First-principles data

r2SCAN and PBEsol+U predicts that monoclinic Li₂CoSnS₄ (Pc) has a largest longitudinal piezoelectric stress constant of 0.23 C m⁻², a longitudinal piezoelectric d constant maximised over direction of 4.6 pC/N, a largest shear piezoelectric strain coefficient of 7.4 pC/N, a magnitude of the hydrostatic piezoelectric strain constant of 0.5 pC/N, a maximum longitudinal g coefficient of 61.0 mV m/N and a highest electromechanical coupling constant K² (thickness mode) of 0.9 %.
r2SCAN predicts that Mg2CdZnO4 (I-42m) has a formation energy from the elements of -2.11 eV per atom.
r2SCAN + spin-orbit coupling gives electron carriers in MgAgAs-type ScAuSn (remark: The undoped crystal's own electrons and holes change the coefficient by 10 μV/K or more up to 10¹⁹ per cm³ at 300 K, up to 10²⁰ at 600 K and up to 10²⁰ at 900 K, and the second set's often at heavier doping and lower temperature too. Those values hang on the gap, and on giving electrons and holes the same relaxation time. r2SCAN usually makes a gap too narrow. HSE06 gives these bands a gap of 0.17 eV) a thermoelectric power (TEP) at 300 K with doping of 1e+18 per cubic centimetre of -47 μV K⁻¹, a thermoelectric power (TEP) at 300 K with doping of 1e+19 per cubic centimetre of -206 μV K⁻¹, a thermoelectric power (TEP) at 300 K with doping of 1e+20 per cubic centimetre of -167 μV K⁻¹ and a thermoelectric power (TEP) at 300 K with doping of 1e+21 per cubic centimetre of -45 μV K⁻¹.
r2SCAN and r2SCAN+rVV10 gives cubic Mg₃HgTe₄ (P4̄3m) a highest polar longitudinal optical phonon frequency of 285 cm⁻¹.